When Ge2Sb2Te5(010) surface in Cm (9.0-Å-thick slab) is calculated with DFT (PBEsol), the surface energy γ is 0.25 J/m².
We ran RPBE on face-centered cubic Ag(111) surface (9.6-Å-thick slab) and found that its surface energy γ is 0.58 J/m². Experiment gives Ag (Fm-3m) a mean surface energy of 1.14 J/m² (crystal-vapour).
When Cs2PdPt2Se4(110) surface in Fmmm (5.7-Å-thick slab) is calculated with DFT (PBEsol) (remark: doubtful: the cells may differ in a second way, such as a distortion that only some of them made, so their differences needn't come from the stated change), the surface energy γ is 0.73 J/m².
When W2MoSi6(110) surface in C2/m (8.5-Å-thick slab) is calculated with r2SCAN meta-GGA (remark: doubtful: it includes the strain energy of another functional's geometry), the surface energy γ is 2.44 J/m².
We ran PET-OMAD-S (machine-learned potential) on α-SrSi2(001) surface (6.5-Å-thick slab) and found that its surface energy γ is 0.83 J/m².
We ran r2SCAN meta-GGA on TaW(110) surface in Cmme (5.2-Å-thick slab) and found that its surface energy γ is 3.35 J/m².
When Co2NiSi6(10-10) surface in P-3m1 (9.9-Å-thick slab) is calculated with DFT (PBE), the surface energy γ is 1.81 J/m².
We ran DFT (PBEsol) on HfNbO4(100) surface in I-4m2 (4.0-Å-thick slab) and found that its surface energy γ is 0.79 J/m².
We ran DFT (PBEsol) on ThCr2Si2-type BaRu2As2(101) surface in I4/mmm (4.0-Å-thick slab) (remark: doubtful: it includes the strain energy of another functional's geometry) and found that its surface energy γ is 1.46 J/m².
We ran PBE+SOC on the (100) surface of GeTe in Pnma (6.0 Å film) (remark: doubtful: it includes the strain energy of another functional's geometry) and found that its surface energy γ is 0.12 J/m².
We ran DFT-LDA on baddeleyite-type TaNO(001) surface (5.1-Å-thick slab) and found that its surface energy γ is 1.97 J/m².
We ran r2SCAN meta-GGA on PdNiInSb(100) surface in Pmn2_1 (5.5-Å-thick slab) and found that its surface energy γ is 1.07 J/m².
We ran PET-OMAD-S (machine-learned potential) on Ge5SSeTe3(010) surface in Cm (6.2-Å-thick slab) and found that its surface energy γ is 0.49 J/m².
When the (11-20) surface of CdSiAs2 in R3m (6.2 Å film) is calculated with DFT (PBE), the surface energy γ is 0.26 J/m².
When the (100) surface of TaWSi4 in C2/m (16.0 Å film) is calculated with MACE-MPA-0 (machine-learned potential), the surface energy γ is 1.96 J/m².
When Al2PAs(11-20) surface in P3m1 (6.0-Å-thick slab) is calculated with SevenNet-l3i5 (machine-learned potential), the surface energy γ is 0.77 J/m².
When CdHgSTe(11-20) surface in P3m1 (6.5-Å-thick slab) is calculated with DFT (PBE) (remark: doubtful: it includes the strain energy of another functional's geometry), the surface energy γ is 0.09 J/m².
We ran DFT-LDA on dhcp Al(10-10) surface in P6_3/mmc (12.4-Å-thick slab) and found that its surface energy γ is 1.07 J/m². Experimentally, Al (Fm-3m) has a mean surface energy of 1.08 J/m² (solid at melting point).
We ran DFT-LDA on wurtzite GaSb(11-20) surface in P6_3mc (12.9-Å-thick slab) (remark: doubtful: it includes the strain energy of another functional's geometry) and found that its surface energy γ is 0.58 J/m².
We ran PET-OMAD-S (machine-learned potential) on NbPdSi(001) surface in Pnma (15.0-Å-thick slab) and found that its surface energy γ is 2.34 J/m².
When TaW2(010) surface in Fmmm (11.5-Å-thick slab) is calculated with PET-OMat-S (machine-learned potential), the surface energy γ is 2.94 J/m².
When NiAl3(010) surface in C2/m (8.3-Å-thick slab) is calculated with r2SCAN meta-GGA (remark: doubtful: it includes the strain energy of another functional's geometry), the surface energy γ is 1.24 J/m².
We ran SevenNet-l3i5+D3(BJ) (machine-learned potential) on corundum-type In2O3(0001) surface in R-3c (4.8-Å-thick slab) and found that its surface energy γ is 1.33 J/m².
We ran vdW-DF-cx on WMo(100) surface in Cmmm (11.0-Å-thick slab) (remark: doubtful: it includes the strain energy of another functional's geometry) and found that its surface energy γ is 4.17 J/m².